First-principles data

At the r²SCAN level, the (001) surface of Ta2Co2AlSb [I-42d] (ending in half a plane of Co over Ta2AlSb, from the bulk band edges) shows an electron affinity of 3.1 eV.